Sb$_2$As$_2$Se$_3$ [R$\bar{3}$m], (10$\bar{1}$4) face | r2SCAN+rVV10 | surface energy per unit area 0.4 J/m2
Mn$_2$C [Pnnm], (111) face | DFT-PBEsol | surface energy per unit area 2.6 J/m2
Mn$_2$PdPt [Cmmm], (131) face | DFT-r2SCAN | surface energy per unit area 1.9 J/m2
CaMg$_3$Zn$_2$P$_4$ [P$\bar{3}$m1], (0001) face | DFT-r2SCAN | surface energy per unit area 0.7 J/m2
Cs$_2$CdGe$_4$ [Fddd], (011) face | DFT-r2SCAN | surface energy per unit area 0.1 J/m2
Sc2FeRh [Fm-3m], (110) surface | DFT-r2SCAN | surface energy per unit area 1.6 J/m2
Co$_4$NiIr$_5$ [Amm2], (001) face | DFT-r2SCAN | surface energy per unit area 2.4 J/m2
BaHgSnTe$_4$ [Ama2], (110) face | r2SCAN+rVV10 | surface energy per unit area 0.3 J/m2
Ra$_4$Bi$_2$O$_9$ [P$\bar{1}$], (01$\bar{2}$) face | DFT-r2SCAN (remark: perhaps lowered by a distortion) | surface energy per unit area 0.8 J/m2
Mn$_2$B$_5$ [P6$_3$/mmc], (10$\bar{1}$1) face, no spin | DFT-r2SCAN | surface energy per unit area 3.3 J/m2
B2 FeCo, (210) face | DFT-r2SCAN | surface energy per unit area 2.9 J/m2
SnNbO$_3$F [Pna2$_1$], (100) face | DFT-r2SCAN (remark: perhaps lowered by a distortion) | surface energy per unit area 0.3 J/m2
B$_2$O$_3$ [Cmc2$_1$], (010) face | DFT-r2SCAN | surface energy per unit area 0.7 J/m2 [experiment: B2O3 (phase not stated): mean surface energy = 0.096 J/m² (solid)]
V3CP [Pnma], (010) surface | DFT-r2SCAN | surface energy per unit area 2.3 J/m2
Mn4Os2Zn2C [P4/mmm], (100) surface | DFT-r2SCAN | surface energy per unit area 2.0 J/m2
Mn3Ni24Ge5 [R-3m], (0001) surface | DFT-r2SCAN | surface energy per unit area 1.6 J/m2
Mo$_2$Si [I4/mcm], (321) face | DFT-r2SCAN | surface energy per unit area 2.7 J/m2
FeBeSi$_2$ [Fm$\bar{3}$m], (331) face, no spin | DFT-r2SCAN (remark: perhaps lowered by a distortion) | surface energy per unit area 0.1 J/m2
Cr2B [I4/mcm], (110) surface, no spin | DFT-r2SCAN | surface energy per unit area 4.1 J/m2
NaFePd$_6$ [Fm$\bar{3}$m], (111) face | DFT-r2SCAN | surface energy per unit area 1.2 J/m2
Co2Be [I4/mmm], (001) surface | DFT-r2SCAN | surface energy per unit area 2.1 J/m2
MgBeSi$_2$ [P4$_2$/nmc], (110) face | DFT-r2SCAN | surface energy per unit area 0.7 J/m2
ordered ZnSb$_{0.5}$As$_{0.5}$ [P2$_1$2$_1$2$_1$], (111) face | r2SCAN+rVV10 | surface energy per unit area 0.6 J/m2
ZrTa$_4$Mn$_5$ [R$\bar{3}$m], (0001) face, no spin | DFT-r2SCAN | surface energy per unit area 3.0 J/m2
K3(TeO3)I [P3], (01-11) surface | DFT-r2SCAN | surface energy per unit area 0.1 J/m2
GaTi$_4$SbO$_{12}$ [P2$_1$2$_1$2], (031) face | DFT-r2SCAN | surface energy per unit area 1.2 J/m2
ScNiBe2 [R-3m], (0001) surface, no spin | DFT-r2SCAN | surface energy per unit area 2.2 J/m2
ordered GaSe$_{0.75}$S$_{0.25}$ [P3m1], (10$\bar{1}$3) face | r2SCAN+rVV10 (remark: may be polar) | surface energy per unit area 0.8 J/m2
B2 FeRh [Pm$\bar{3}$m], (210) face | DFT-r2SCAN | surface energy per unit area 2.4 J/m2
KSbTeSe [P2$_1$/m], (001) face | r2SCAN+rVV10 | surface energy per unit area 0.2 J/m2
GaSn$_2$Sb [P3m1], (10$\bar{1}$3) face | r2SCAN+rVV10 | surface energy per unit area 0.7 J/m2
Sc$_6$Mn$_3$Ni$_6$RuGa$_2$ [C2/m], (112) face | DFT-r2SCAN | surface energy per unit area 1.9 J/m2